Simulation summary

Be2BiBr in #156, in the Be2BiI lattice; LDA (VWN); DOS near EF (about ±0.2 eV) 0.147 states/eV per atom
Pd5AlI2, sheet; DFT-PBE; DOS near EF (about ±0.2 eV) 0.365 states/eV per atom
bct Sn in I4/mmm; DFT-r2SCAN; DOS near EF (about ±0.2 eV) 0.514 states/eV per atom; average vF 15.71 10⁵ m/s; shear modulus (VRH average) 10.99 GPa; VRH Young's modulus 30.77 GPa; elastic stiffness coefficient c11 60.60 GPa; elastic stiffness coefficient c12 39.52 GPa [experimental value: Sn (I41/amd): shear modulus 19 GPa (single crystal), Young's modulus 49.9 GPa (cast)]
ZrSiSe4 in #115; DFT-PBEsol; DOS near EF (about ±0.2 eV) 0.181 states/eV per atom
YPb2Ge2 in #164; DFT-PBE; DOS near EF (about ±0.2 eV) 0.349 states/eV per atom; Drude plasma energy ħω_p averaged over directions 4.007 eV; intraband plasma energy for polarisation parallel to the basal plane 3.975 eV; ωp ∥ c 4.072 eV; orientationally averaged ρλ figure of merit 22.12 10⁻¹⁶ Ω m²; basal-plane ρλ 22.31 10⁻¹⁶ Ω m²
C54 TiGe2 in Fddd, +1.5% shear strain between [001] and [010]; DFT-PBEsol; DOS near EF (about ±0.2 eV) 0.357 states/eV per atom; strain energy Es 0.686 meV/atom; shear stress τ 0.948 GPa
TiMo3N4 in P2/m; DFT-PBEsol; DOS near EF (about ±0.2 eV) 0.408 states/eV per atom
Ni4MgSi in P-6m2, at 10 GPa; DFT-PBE; DOS near EF (about ±0.2 eV) 0.575 states/eV per atom
TiVMoN3 in #156, external pressure of 6 GPa; DFT-PBEsol; DOS near EF (about ±0.2 eV) 0.509 states/eV per atom
Ta2NbSe2Te4 in #8; optB88-vdW; DOS near EF (about ±0.2 eV) 0.431 states/eV per atom
Co2As in #129; WC; DOS near EF (about ±0.2 eV) 1.272 states/eV per atom; spin polarization near the Fermi level -56.61 %; largest local magnetic moment (spin contribution) 0.557 μB
NbN in Fm-3m; PW91; DOS near EF (about ±0.2 eV) 0.465 states/eV per atom; average vF 8.349 10⁵ m/s
zinc-blende TaN in F-43m; DFT-PBE; DOS near EF (about ±0.2 eV) 0.627 states/eV per atom; average vF 4.031 10⁵ m/s
Hf3Zr2N5 in C2/m; AM05; DOS near EF (about ±0.2 eV) 0.316 states/eV per atom
TaRu3 in #221, +1.5% [110] uniaxial strain, lateral dimensions fixed; vdW-DF-C09; DOS near EF (about ±0.2 eV) 1.122 states/eV per atom; average vF 4.814 10⁵ m/s; strain energy Es 5.330 meV/atom; uniaxial stress (tension positive) 7.472 GPa
BiTaSe4 in #187, biaxial ε∥ = +3%, (0001) plane; DFT-r2SCAN; DOS near EF (about ±0.2 eV) 0.799 states/eV per atom
SnTaS2Te2, sheet; DFT-PBE; DOS near EF (about ±0.2 eV) 0.349 states/eV per atom
LaVN2Br2 in Pmm2; PBE+D3(BJ) (remark: doubtful); DOS near EF (about ±0.2 eV) 0.148 states/eV per atom
AlSb2BiTe5 in #156; rev-vdW-DF2 (remark: doubtful); DOS near EF (about ±0.2 eV) 0.139 states/eV per atom
HfRhGe in P-62m, -3% biaxial strain in the (0001) plane, other dimensions held; DFT-r2SCAN; DOS near EF (about ±0.2 eV) 0.500 states/eV per atom; average in-plane normal stress (+ tensile, − compressive) -15.14 GPa
YCd3 in #225, external pressure of 2 GPa; r²SCAN+rVV10; DOS near EF (about ±0.2 eV) 0.289 states/eV per atom; average vF 9.216 10⁵ m/s
W3GeSi5 in #8, +3.6% biaxial strain parallel to (001), zero out-of-plane strain; DFT-PBEsol; DOS near EF (about ±0.2 eV) 0.175 states/eV per atom; strain energy Es 56.78 meV/atom; average in-plane normal stress (+ tensile, − compressive) 16.96 GPa
RhO2 in #225; BLYP; DOS near EF (about ±0.2 eV) 0.481 states/eV per atom; average vF 4.445 10⁵ m/s; energy difference ΔE vs. the rutile-type polymorph 312.8 meV/atom
ZrTa2 in #227; DFT-r2SCAN; DOS near EF (about ±0.2 eV) 2.133 states/eV per atom
IrSi in #198, in the NiSi lattice; DFT-PBEsol (remark: doubtful); DOS near EF (about ±0.2 eV) 0.064 states/eV per atom
Co3PdSi4 in #146, in the Co3NiSi4 lattice; DFT (LDA); DOS near EF (about ±0.2 eV) 0.393 states/eV per atom
Ni2AgSn in #225, uniaxially strained by -3% along [111]; MS2; DOS near EF (about ±0.2 eV) 0.518 states/eV per atom; average vF 6.710 10⁵ m/s
AlB2-type TaB2; rSCAN; DOS near EF (about ±0.2 eV) 0.319 states/eV per atom; average vF 9.088 10⁵ m/s
SnSi3C2Ge2 in #8, uniaxially strained by +1% along [100]; GFN1-xTB (tight binding); DOS near EF (about ±0.2 eV) 0.049 states/eV per atom
TiMo3 in #65; DFT (LDA); DOS near EF (about ±0.2 eV) 0.862 states/eV per atom; average vF 4.686 10⁵ m/s
Ag2Sn3 in #164, uniaxially strained by -3% along [11-20]; vdW-DF; DOS near EF (about ±0.2 eV) 0.439 states/eV per atom
delta′-Ti2N, -1.5% biaxial strain parallel to (100), zero out-of-plane strain; DFT-PBEsol; DOS near EF (about ±0.2 eV) 0.427 states/eV per atom; strain energy Es 9.254 meV/atom; average in-plane normal stress (+ tensile, − compressive) -7.404 GPa